Computed values

[r2SCAN+rVV10] 2Ha-TaSe2: elongation of the Wulff shape = 1, percentage of total facet area from the dominant form in the equilibrium morphology = 70 %
[PBEsol] Zr11N12 [P-3m1, #164]: net magnetic moment μ = 0.00 Bohr magnetons per atom